First-principles data

With r2SCAN meta-GGA, we obtain for Sc4TiAs5 (I4/m) a nearest-neighbour Ti–As distance of 2.64 Å and a nearest-neighbour Sc–As distance of 2.70 Å.
Calculations on the 121Sb Mössbauer spectrum of Co3AuSb12 (R-3) with r2SCAN+rVV10 yield a mean isomer shift δ with respect to InSb of -1.07 mm/s.
With r2SCAN meta-GGA, we obtain for CeNa3F8 (#221) a local magnetic moment on Ce of -0.04 μ_B and a local magnetic moment on F of 0.13 μ_B.
With r2SCAN meta-GGA, we obtain for Sc2CaS4 (#227) a formation energy of -2.20 eV/atom.